We ran r²SCAN+rVV10 on BeN₃Br [C2/m] and found that its ε(0) is 4.5.
We ran r²SCAN+rVV10 on MgBe2Cl6 [C2/m] and found that its ε(0) is 5.4.